Q: What does PBEsol give for Sn_3/θ-TaN(0001):NH (1 ML, on the next N sites) (energetically preferred flat adsorption geometry) (remark: an idealized termination)?
A: The shortest intracluster Sn–Sn distance is 2.98 Å, the closest contact with a surface H atom is 2.18 Å, the Bader charge transfer from the cluster to the support (positive when the cluster loses electrons) is 1.31 e, the net Hirshfeld spin moment of the cluster is 0.0 Bohr magnetons and the E$_{adh}$ (vs. isolated cluster at its as-adsorbed geometry, positive if bound) is 2.02 eV.